An O atom (bonded to 2 In and 1 Zn; 2.25 Å from the defect) at an O vacancy holding one H (charge -1; as H on metal; the missing O was bonded to 3 In and 1 Zn; nearest metals In at 1.7 Å, Zn at 2.0 Å, In at 2.5 Å, In at 2.7 Å and In at 2.8 Å) in InGaZnO<sub>4</sub> (amorphous, low density, 5.53 g/cm³) was studied in r2SCAN (remark: not checked against measurements; a learned potential made the glass; it may ionize in a larger cell; metals trap two of the electrons, and in HSE06 such forms are almost never as stable as charge +1; without the cell's charged background, about 0.2 eV higher per unit of positive charge; with the core hole its sign may differ), where its ΔE<sub>B</sub>(O 1s, initial state) with respect to the pristine-film O average equals -0.71 eV and its initial-state O 1s core-level binding energy shift relative to the same atom in the defect-free structure equals -0.49 eV.